First-principles data

zincite (zinc monoxide), complex of substitutional N on the O site and substitutional N on the O site, charge -1, spin 1/2, about Cs symmetry, nucleus: Zn with 1 N at 1.96 Å and 3 O at 1.98 to 2.00 Å, 1.96 Å from the atom with the most spin / DD-PBE0 on HSE06 geometries / zinc-67 nuclear quadrupole coupling constant (NQCC) -9.86 MHz / spin density integrated over the atom's Voronoi cell 0.034 electrons